Computed values

Calculations on ZnCdTe2 [P3m1] with PBEsol yield a ΔE (vs. R3m phase) of 4.74 meV atom⁻¹. With LDA, we obtain for AlSe (aluminum monoselenide) [C2/m] (remark: doubtful: it includes the strain energy of another functional's geometry) a ΔE (vs. R3m phase) of 58.51 meV atom⁻¹.